Compound	Space group	System	Theory	Surface energy [J m-2]
(101) Sr-122 surface	I4/mmm, No. 139	film thickness 11.1 Å	SevenNet-0 (machine-learned potential)	0.87
(0001) Sn₂Mo surface	P6₂22, No. 180	film thickness 12.3 Å	PBEsol	1.25